compound & case & method & remark & energy (enthalpy) relative to AbbA BccB stacking [meV per unit cell] & interlayer spacing between the facing atomic planes [Å] \\
\hline
intermediate state of parallel-stacked bilayer GaSe midway between the AbbA BccB and AbbA CaaC configurations & out-of-plane pressure of 1 GPa, stacking labeled bottom to top, anions in uppercase & rev-vdW-DF2 & not checked against measurements; sensitive to the choice of valence shells & 23.47 & 3.152 \\